monoclinic gadolinium sesquioxide, Sc dopant on a Gd site (site 1 of 3), 1 of 12 replaced
functional: PBEsol
remark: doubtful: a label or description may not fit the structure that was computed
average of the 7 shortest interatomic distances from the doping site: 2.382 Å

manganese chromium fluoride MnCrF₅ (C2/c), Al dopant on a Mn site, 1 of 4 replaced
functional: r2SCAN
remark: doubtful: the result may have an error that comes from the set-up or the analysis
average of the 7 shortest interatomic distances from the doping site: 2.114 Å